Pb5Hf4ZrO15 (Cmm2), +2% biaxial strain in the (001) plane; DFT (PBE); maximum distance from Zr to its first-shell neighbors 2.184 Å; strain perpendicular to the (001) plane -1.796 %
monoclinic ZrO2, -1.5% biaxial strain in the (001) plane; DFT (PBEsol); maximum distance from Zr to its first-shell neighbors 2.251 Å; strain perpendicular to the (001) plane 1.582 %
Hf2ZrNbO8 (Pmm2), -1% uniaxial strain along [100]; DFT (PBEsol); maximum distance from Zr to its first-shell neighbors 2.076 Å; average Poisson strain 0.341 %
Hf3ZrC2N2 (C2/m), -2.4% biaxial strain in the (001) plane; DFT (PBE); maximum distance from Zr to its first-shell neighbors 2.345 Å; strain perpendicular to the (001) plane 1.320 %
ZrGe3Si2N8 (C2), -1.5% biaxial strain in the (001) plane; DFT (PBEsol); maximum distance from Zr to its first-shell neighbors 2.044 Å; strain perpendicular to the (001) plane 0.875 %
ordered Hf0.75Zr0.25O2 (Pmm2), +1.2% biaxial strain in the (100) plane; DFT (PBE); maximum distance from Zr to its first-shell neighbors 2.086 Å; strain perpendicular to the (100) plane -0.941 %
ordered Hf0.5Zr0.5O2 (Pc), -1% uniaxial strain along [100]; DFT (PBE); maximum distance from Zr to its first-shell neighbors 2.288 Å; average Poisson strain 0.267 %
ZrGeSi2O8 (C2), -1.5% biaxial strain in the (100) plane; DFT (PBEsol); maximum distance from Zr to its first-shell neighbors 1.945 Å; strain perpendicular to the (100) plane -0.244 %
ordered Zr0.25Ti0.75Si (P21/m), +2.25% uniaxial strain along [010]; DFT (r2SCAN); maximum distance from Zr to its first-shell neighbors 2.833 Å; average Poisson strain -0.620 %
Zr2VRu3Si3 (Amm2), -3% uniaxial strain along [100]; DFT (PBEsol); maximum distance from Zr to its first-shell neighbors 2.968 Å; average Poisson strain 1.074 %
Zr2Ni2ZnGe (Amm2), +2% uniaxial strain along [010]; DFT (PBE); maximum distance from Zr to its first-shell neighbors 3.357 Å; average Poisson strain -0.516 %
BaSrZr2O6 (Pmm2); DFT-LDA; maximum distance from Zr to its first-shell neighbors 2.118 Å
ZrS2 (P21/c), +0.75% uniaxial strain along [001]; DFT (PBEsol); maximum distance from Zr to its first-shell neighbors 2.662 Å; average Poisson strain -0.156 %
HfZrTi2O8 (C222), +1.2% uniaxial strain along [001]; DFT (PBEsol); maximum distance from Zr to its first-shell neighbors 2.158 Å; average Poisson strain -0.497 %
ZrGeO4 (Cmmm), at 6 GPa; DFT (PBEsol); maximum distance from Zr to its first-shell neighbors 2.089 Å; ΔV/V0 -2.574 %